Computed values

With optB88-vdW, we obtain for a sheet of PdSeO3 in C2/m (3 layers) a mean electron mass of 1.10 electron masses.

With r2SCAN+rVV10+SOC, we obtain for a sheet of HfSn3S5Se3 in Pm (1 layer) a mean electron mass of 0.32 electron masses.

Calculations on tetragonal ordered Ga<sub>2</sub>Si<sub>0.5</sub>Ge<sub>0.5</sub>Te in I-4, No. 82 with HSEsol yield a mean electron mass of 0.15 electron masses.

With HSE06+D3(BJ), we obtain for a free-standing 2D crystal of trigonal InSbSSe<sub>2</sub> in P3m1, No. 156 (2L) a mean electron mass of 0.18 electron masses.

With HSE06, we obtain for monoclinic SnSO<sub>5</sub> in C2/c, No. 15 a mean electron mass of 0.58 electron masses.

With r2SCAN, we obtain for monoclinic LaTeO<sub>4</sub>F in C2/m, No. 12 a mean electron mass of 0.92 electron masses.

Calculations on triclinic RuOs<sub>2</sub>P<sub>12</sub> in P-1, No. 2 with r2SCAN+rVV10 yield a mean electron mass of 0.50 electron masses.

With mBEEF, we obtain for trigonal RbIrPoO<sub>6</sub> in P312, No. 149 (remark: doubtful) a mean electron mass of 1.12 electron masses.